Within r2SCAN, a (112) slab of tetragonal AgZn₂AlO₄ (space group #121) is found to have a surface energy of 1.19 J/m2. A (110) slab of cubic V₆RhCu (space group #200) was studied in r2SCAN, where its surface energy equals 3.13 J/m2. A (101̄2) slab of trigonal barium manganese arsenide (space group #164) was studied in r2SCAN (remark: may be polar), where its surface energy equals 0.83 J/m2. A (100) slab of tetragonal LaNi₂In₂ (space group #129) (spin-paired calculation) was studied in r2SCAN, where its surface energy equals 1.09 J/m2. Within r2SCAN, a (001) slab of tetragonal AgHg₂GaSe₄ (space group #121) is found to have a surface energy of 0.14 J/m2. The (130) surface of KTb2CuSe4 (space group Cmcm) was studied in r2SCAN, where its surface energy equals 0.43 J/m2. A (111) slab of orthorhombic LaAuO₃ (space group #57) was studied in r2SCAN, where its surface energy equals 0.93 J/m2. A (122) slab of orthorhombic phosphorus oxybromide (space group #62) was studied in r2SCAN+rVV10, where its surface energy equals 0.14 J/m2. Within r2SCAN+rVV10, a (103̄) slab of monoclinic PbS₃ (space group #11) is found to have a surface energy of 0.25 J/m2. A (221) slab of orthorhombic PuRuB₄ (space group #65) was studied in r2SCAN, where its surface energy equals 2.32 J/m2. The (001) surface of CaMg2NiGe3 (space group C2/m) (no spin) was studied in r2SCAN, where its surface energy equals 0.67 J/m2. Within r2SCAN+rVV10, a (202̄1) slab of trigonal Cs₆HgO₂ (space group #162) is found to have a surface energy of 0.18 J/m2. The (42-1) surface of Y2MoO6 (space group C2/c) was studied in r2SCAN, where its surface energy equals 0.86 J/m2. Within r2SCAN, a (101̄3) slab of hexagonal Sc₂Al (space group #194) is found to have a surface energy of 1.49 J/m2. Within r2SCAN, a (112) slab of orthorhombic LaEr₂Si₄ (space group #71) is found to have a surface energy of 1.06 J/m2. A (211) slab of tetragonal PbPd₂O₄ (space group #88) was studied in PBEsol, where its surface energy equals 1.13 J/m2.